Simulation summary

Calculations on Al on C's site in 3C-SiC [F-43m] (charge +1, 2 unpaired electrons, no free-carrier scattering, 1e20 defects/cm³) with HSE06 (partly with r²SCAN force constants) + T-matrix and Boltzmann transport (remark: the same calculation in r2SCAN missed its lab check on dopants that give free carriers; the defect's scattering is probably a little low; leaves out scattering by the defect's spin or reorientation; rough, as its electronic state depends on the k-points) yield a mean phonon-defect scattering rate at 2 THz (force-constant perturbation only) of 0.76 ns⁻¹, a mean phonon-defect scattering rate at 3 THz (force-constant perturbation only) of 4.9 ns⁻¹, a mean phonon-defect scattering rate at 4 THz (force-constant perturbation only) of 24 ns⁻¹, a mean phonon-defect scattering rate at 6 THz (force-constant perturbation only) of 390 ns⁻¹, a mean phonon-defect scattering rate at 8 THz (force-constant perturbation only) of 250 ns⁻¹ and a mean phonon-defect scattering rate at 12 THz (force-constant perturbation only) of 140 ns⁻¹.